First-principles data

CdSnZn2Te4 [C2/m], +3% biaxial strain in the (010) plane, other dimensions held | DFT (r2SCAN) | mean distance to the nearest neighbour: 2.958 Å | shortest distance from Sn to its first shell of neighbours: 3.147 Å | longest distance from Sn to its first shell of neighbours: 3.156 Å